Simulation summary

formula; symmetry; case; theory; remark; largest spin moment on one atom [μB]
TaMo₃Se₆Te₂; P3m1; -; HSEsol; -; 0.468
ZrMo3S5Te3; P3m1; -; HSEsol; -; 0.310
K₂MnCl₄Br₂ (101); I4/mmm; 22.6 Å film; r2SCAN+rVV10; -; 3.067
MnCu2TeO6; R3; -; LDA; doubtful: the moment doesn't fit the electron count, so bands are partly filled on this k-mesh; 2.346
SrCuCo2F8; Cmmm; (010) surface, 7.2 Å film; HISS; -; 2.728
K3ReC4N4O2; P-1; neutral O vacancy, 28-atom cell; DD-r2SCANH; doubtful: the result may have an error that comes from the set-up or the analysis; 0.548
CeTeCl; -; film with its surfaces parallel to the (001) planes, about 8 Å thick, with O for the outermost Te; HSE06; -; 0.998
KGdS₂; R3̄m; -; PBEsol; -; 6.927
Sr₁₁LuO₂₄; Amm2; -; r2SCAN; -; 0.430
fergusonite terbium niobate; -; -; TM; -; 5.793
Cs₂KCrBr₆ (110); Fm3̄m; 7.9 Å film; HSE06; -; 3.016
TiVO₄; Pmc2₁; -; SOGGA; -; 0.967
CuAlBr4; P-42c; Zn substituting for Al, 1 in 4; BEEF-vdW; -; 0.166
Li₂ReBr₆; P3̄1m; nanosheet, 2 layers; HISS; not the ground state; 2.369
FeIrPt₆ (100); I4/mmm; 3.9 Å film; HISS; doubtful: the result may have an error that comes from the set-up or the analysis; 3.686
FeCuO3; R-3; neutral Cu-on-Fe antisite, 40-atom cell; r2SCAN; not the ground state; 1.967